Simulation summary

When the (001) Ti$_4$TaC$_5$ surface (space group I4/m) (8.7 Å film) is calculated with PET-OMat-S (machine-learned potential), the surface energy is 1.55 J/m2. We ran HSE06 on CdMgSSe (space group Pm) and found that its shortest distance between two atoms is 2.452 Å.